{"compound": "gaseous TiCl2(NEtMe)⁺", "system": "singlet, rearranged, cation of: dichloro(ethylmethylamido)titanium", "method": "ωB97X-D3(BJ)", "Ti-Cl distance (min.) [Å]": 2.142, "Ti–N interatomic distance [Å]": 1.765}
{"compound": "4H-SiC", "space_group": "P63mc", "system": "Mg on Si's site next to a vacancy of Si, 4H polytype, charge +1, spin 3/2, on the quasi-cubic site of Si and the quasi-cubic site of Si, about C1 symmetry, nucleus: Si with 4 C at 1.83 to 1.90 Å, 1.83 Å from the atom with the most spin", "method": "DD-PBE0 on HSE06 geometries", "remark": "a state with opposed spins is lower; the ground state is unsure; the isotropic part lacks core polarization", "isotropic hyperfine interaction with the ²⁹Si nucleus [MHz]": 10.1, "²⁹Si anisotropic hyperfine parameter b (with A∥ = a + 2b) [MHz]": 0.19}
{"compound": "amorphous Si2N2O", "system": "reaction Si-O + H2O → Si-OH + H-O of one molecule with one Si-O bond, at one 1.64 Å bond picked as typical, with the attacked Si bonded to 1 O and 3 N, and the leaving O to 2 Si at an angle of 114° to the bond", "method": "rev-vdW-DF2 on r2SCAN+rVV10 geometries", "remark": "the same calculation in r2SCAN+rVV10 missed its lab check on reaction energies; a learned potential made the glass; other bonds change too; the attacked bond doesn't fully break", "E(product) − E(empty glass) − E(free molecule) [eV]": 1.23}
{"compound": "F⁺ fragment ion production via e⁻ + CF3CHFCF3 → CF3CHFCF2 + F⁺ + 2e⁻ in the gas phase", "system": "parent molecule: 1,1,1,2,3,3,3-heptafluoropropane", "method": "r2SCAN-D4//ωB97X-D3(BJ)", "thermochemical threshold at 0 K [eV]": 22.67}
{"compound": "Ge-doped GaAs (F-43m, 6.25% of Ga sites substituted, 1.4×10²¹ cm⁻³)", "system": "periodic arrangement of neutral dopant atoms, cell size and shape as in the undoped r2SCAN bulk", "method": "r2SCAN", "remark": "not checked against measurements; rough, as the carriers share unlike valleys", "calculated ΔEg from dopant-induced strain only [eV]": -0.089}
{"compound": "reaction SiCl2* → SiCl* + Cl* on Si-terminated ZrSi2(021) (axes c < a < b)", "method": "r2SCAN+rVV10//rev-vdW-DF2", "remark": "not checked against measurements", "surface reaction energy ΔE, each adsorbate in its own cell [eV]": -0.89}
{"compound": "C2H6 on Al/Ni-terminated NiAl(110)", "method": "optB88-vdW//rev-vdW-DF2", "remark": "the same calculation in rev-vdW-DF2 missed its lab check", "adsorption energy E_ads (negative = bound) [eV]": -0.25, "E_f (vs. CH4(g), H2(g)) [eV]": 0.46}
{"compound": "α-aluminum(III) oxide", "system": "Ge_{Al}, charge 0, spin 1/2, about C3 symmetry, nucleus: Al with 6 O at 1.84 to 1.99 Å, 3.46 Å from the atom with the most spin, mean of 3 alike", "method": "HSE06", "remark": "this charge is never the stable one; the isotropic part lacks core polarization", "principal ²⁷Al hyperfine coupling of smallest magnitude [MHz]": 2.28, "aluminum-27 A-tensor principal value ranked second by magnitude [MHz]": 2.66, "aluminum-27 A-tensor principal value with the largest magnitude [MHz]": 4.67}